S2SeSnTeW (P3m1, trigonal), Va(Se)^{0}, 24 atoms per supercell | rev-vdW-DF2 | density of states N(E) averaged over approximately EF ± 0.4 eV 0.286 states/eV per atom
Co2NiPtSi4 (Pm, monoclinic), Al(Si) (site 1 of 4), x_Al = 25% | LDA | density of states N(E) averaged over approximately EF ± 0.4 eV 0.419 states/eV per atom
Zr3O (P6322) | WC | density of states N(E) averaged over approximately EF ± 0.4 eV 0.686 states/eV per atom
L11 PdPt (R-3m, rhombohedral) | LDA (remark: doubtful) | density of states N(E) averaged over approximately EF ± 0.4 eV 1.523 states/eV per atom
AlCu (P4/mmm), neutral Cu vacancy, 32-atom cell | PBEsol | density of states N(E) averaged over approximately EF ± 0.4 eV 0.277 states/eV per atom
CSi20Sn3 (P3m1, trigonal) | PBE | density of states N(E) averaged over approximately EF ± 0.4 eV 0.087 states/eV per atom | energy of mixing ΔE_mix (reference states: SnSi5 and CSi5, both in space group P3m1) -13.71 meV atom⁻¹
TiNbAlC (P-6m2), Sn substituting for Al (next to 6 Al and 6 Nb), 1 in 8 | r2SCAN | density of states N(E) averaged over approximately EF ± 0.4 eV 0.358 states/eV per atom
CdNi2O4 (I41/a, tetragonal), Al(Cd), site fraction 1/4 | r2SCAN | density of states N(E) averaged over approximately EF ± 0.4 eV 0.291 states/eV per atom | degree of spin polarisation around EF 99.83 % | net spin magnetic moment per cell 9 μ_B | highest spin magnetic moment among all atomic sites 1.044 μ_B
OsO3 (Pm-3m) | LDA (remark: doubtful) | density of states N(E) averaged over approximately EF ± 0.4 eV 0.367 states/eV per atom
Ge2W (Immm, orthorhombic), Ti(W), +0.8% biaxial strain in the (100) plane, 1/9 doping | r2SCAN | density of states N(E) averaged over approximately EF ± 0.4 eV 0.293 states/eV per atom
CSi7 (P-43m, cubic) | PBE+D3 | density of states N(E) averaged over approximately EF ± 0.4 eV 0.086 states/eV per atom
hcp Zn (P63/mmc, hexagonal), (10-10) surface, film thickness 6.8 Å | RPBE (remark: doubtful) | density of states N(E) averaged over approximately EF ± 0.4 eV 0.338 states/eV per atom